First-principles data

Crystal; Theory; Result
In0.9375Ga0.0625As/In0.8125Al0.1875P on In0.75Al0.25As(001); HSE06 with spin–orbit coupling; "electron barrier from In0.9375Ga0.0625As into In0.8125Al0.1875P 0.706 eV; hole barrier from In0.9375Ga0.0625As into In0.8125Al0.1875P 0.436 eV; theoretical bandgap of In0.9375Ga0.0625As 0.333 eV; theoretical bandgap of In0.8125Al0.1875P 1.47 eV"
InxGa1−xAs (x = 0.3125)/AlAs1−xSbx (x = 0.1875) interface, strained to In0.25Ga0.75As (001); HSE06 with spin–orbit coupling; "electron barrier from In0.3125Ga0.6875As into AlAs0.8125Sb0.1875 0.540 eV; hole barrier from In0.3125Ga0.6875As into AlAs0.8125Sb0.1875 0.298 eV; theoretical bandgap of In0.3125Ga0.6875As 0.809 eV; theoretical bandgap of AlAs0.8125Sb0.1875 1.65 eV"
ZnxCd1−xSe (x = 0.1875)/Cd0.1875Mg0.8125Se0.8125Te0.1875 interface, strained to Zn0.125Cd0.875Se (001); HSE06 with spin–orbit coupling; "electron barrier from Zn0.1875Cd0.8125Se into Cd0.1875Mg0.8125Se0.8125Te0.1875 0.912 eV; hole barrier from Zn0.1875Cd0.8125Se into Cd0.1875Mg0.8125Se0.8125Te0.1875 0.286 eV; theoretical bandgap of Zn0.1875Cd0.8125Se 1.48 eV; theoretical bandgap of Cd0.1875Mg0.8125Se0.8125Te0.1875 2.68 eV"
β-Ga2O3/β-(AlxIn1−x)2O3 (x = 0.75) interface, strained to β-Al0.75In0.5Ga0.75O3 (001); a dielectric-dependent hybrid with spin–orbit coupling; "electron barrier from β-Ga2O3 into β-Al1.5In0.5O3 0.842 eV; theoretical bandgap of β-Ga2O3 4.80 eV; theoretical bandgap of β-Al1.5In0.5O3 5.99 eV"